Crystal, Symmetry, Functional, Remark, Result
K2Na4Fe2O5, P42/mnm, HSE06, -, largest magnitude of the magnetisation integrated over one Fe-centred atomic sphere 3.22 μ_B; largest magnitude of the magnetisation integrated over one O-centred atomic sphere 0.14 μ_B
LaAuAl3, #107, r²SCAN, -, V_zz(La) 6.73 ×10²¹ V/m²; lanthanum electric field gradient (EFG) asymmetry parameter 0.00; abs(C_Q) for La 33.5 MHz; highest pure quadrupole resonance frequency of lanthanum 7.19 MHz
MoMnB2, #38, r²SCAN, -, logarithmic derivative of the magnetic moment with respect to volume 1.45; B 254 GPa
KTlCdF4, #107, r²SCAN, -, d_NN(Cd–F) 2.19 Å; d_NN(Tl–F) 2.46 Å; d_NN(K–F) 2.60 Å
LiFePt6, #225, r²SCAN, -, V_zz(Li) 0.00 ×10²¹ V/m²; V_zz(Fe) 0.00 ×10²¹ V/m²
AgTiO3, #2, r²SCAN, -, formation energy -2.0 eV atom⁻¹
C14H17NO2, #4, r2SCAN+rVV10, -, calculated smallest direct gap 4.65 eV
Li4CrO4, #63, r2SCAN+U shifted to the HSE06 gap, -, a-axis refractive index at 589 nm 1.89; refractive index at 589 nm for light polarized along b 1.79; index of refraction for c-polarized light (589 nm) 1.85
CuIn2S3Cl, #166, r²SCAN, -, mean atomic volume 22 Å³/atom
Ba2Ag5Ga4, Fmmm, r²SCAN, -, mean Bader charge on barium atoms 1.27 e; mean Bader charge on silver atoms -0.46 e; mean Bader charge on gallium atoms -0.06 e
FeRuTe4, #10, r2SCAN shifted to the HSE06 gap, -, refractive index at 589 nm for light polarized along b 4.61; index of refraction at 589 nm for light polarized 26° from the c-axis 5.09; principal refractive index at 589 nm (26° from a) 5.19
SrScZn2Ga2, #164, r²SCAN, -, V_zz(Sr) -3.98 ×10²¹ V/m²; strontium electric field gradient (EFG) asymmetry parameter 0.00; abs(C_Q) for Sr 29.4 MHz; highest pure quadrupole resonance frequency of strontium 4.90 MHz; V_zz(Sc) 0.81 ×10²¹ V/m²; scandium electric field gradient (EFG) asymmetry parameter 0.00
CaNi4Au8, #139, r²SCAN, -, mean Bader charge on calcium atoms 1.49 e; mean Bader charge on nickel atoms 0.25 e; mean Bader charge on gold atoms -0.31 e
C11H10N4O3, #2, r2SCAN+rVV10, -, electron DOS effective mass 8.0 m_0; effective density of states at the conduction band edge at 300 K 5.7e+20 per cm³; energy difference between the first and second conduction bands 0.07 eV; hole effective mass 8.3 m_0; hole DOS effective mass 12 m_0; effective density of states for holes at T = 300 K 1.1e+21 per cm³
Ba4InSbO8, #65, r2SCAN shifted to the HSE06 gap, -, a-axis refractive index at 589 nm 1.97; refractive index at 589 nm for light polarized along b 2.01; index of refraction for c-polarized light (589 nm) 1.97
CsNa2PSe4, #121, r2SCAN+rVV10, -, formation energy -0.9 eV atom⁻¹
RbLi2AcBr6, #148, r2SCAN+rVV10, -, energy above the hull (EAH) 92 meV atom⁻¹; atomization energy per atom 3.65 eV atom⁻¹; crystallographic density D_x 3.69 g/cm³; formation energy with SOC -1.968 eV atom⁻¹
Sr2Au7Sb, #115, r²SCAN, -, calculated band gap including spin-orbit coupling 0.00 eV
Hf2AgN, #63, r²SCAN, -, mean Bader basin volume V_Bader of Hf 14.4 Å³; mean Bader basin volume V_Bader of Ag 22.1 Å³; mean Bader basin volume V_Bader of N 11.7 Å³
Sr3Sc2ZrAs6, #12, r2SCAN+rVV10, -, mean atomic volume 25 Å³/atom
CaBi2O5, #61, r²SCAN, -, stiffness coefficient c11 162 GPa; stiffness coefficient c12 54.9 GPa; stiffness coefficient c13 55.0 GPa; stiffness coefficient c22 130 GPa; stiffness coefficient c23 60.2 GPa; stiffness coefficient c33 108 GPa
MgPuF6, C2/m, r2SCAN+U, -, Pu-site μ_spin magnitude (incl. SOC) 3.35 μ_B; net spin moment μ_S from a spin-orbit calculation 3.84 μB per formula unit
RbCu4Cl7, #31, r2SCAN+U+rVV10, -, Cu 3d partial density of states at the Fermi level per eV per Cu atom 0.25; Cl 3p partial density of states at the Fermi level per eV per Cl atom 0.082
Ti2NbSb2, #36, r²SCAN, -, V_zz(Nb) -2.14 ×10²¹ V/m²; niobium electric field gradient (EFG) asymmetry parameter 0.54; abs(C_Q) for Nb 16.6 MHz; highest pure quadrupole resonance frequency of niobium 2.70 MHz
KUH2Cl8, #2, r2SCAN+rVV10, -, calculated E_gap 1.6 eV
SrTmNpO6, #163, r²SCAN, -, mean atomic volume 16 Å³/atom
Ruddlesden–Popper SrDy2Al2O7, -, r2SCAN shifted to the HSE06 gap, 4f levels left out, optical absorption edge at 1 μm⁻¹ (direct transitions only) 6.67 eV; calculated absorption onset relative to the band gap 1.15 eV; optical absorption edge at 10 μm⁻¹ (direct transitions only) 7.11 eV; coefficient of direct absorption for 589 nm light 0.00 per μm; theoretical maximum power conversion efficiency of a 0.5 μm thick solar cell from direct absorption 0.0 %
Y3Ni8Ir, #166, r²SCAN, -, magnetic moment per atom 0.2 μB per atom
CrPt5Sb, #123, r²SCAN, -, interband ε_2 at 0.5 eV 52; interband ε_2 at 0.75 eV 40; interband ε_2 at 1 eV 35; interband ε_2 at 1.25 eV 39; interband ε_2 at 1.5 eV 40; interband ε_2 at 2 eV 32
La4CoPt, C2/c, r²SCAN, -, mean Bader basin volume V_Bader of La 28.0 Å³; mean Bader basin volume V_Bader of Co 28.8 Å³; mean Bader basin volume V_Bader of Pt 38.1 Å³
Li2SrTa2O7, Cmcm, r²SCAN, -, B/G 1.42; longitudinal sound velocity v_L 6.06 km/s; S-wave velocity V_S 3.65 km/s; average acoustic velocity 4.03 km/s; T_Debye 528 K; κ_min 1.4 W/(m K)
Pb3As2Te2S4, #166, r2SCAN shifted to the HSE06 gap with spin–orbit coupling, -, index of refraction at 589 nm for light polarized perpendicular to the c-axis 5.85; index of refraction for c-polarized light (589 nm) 5.58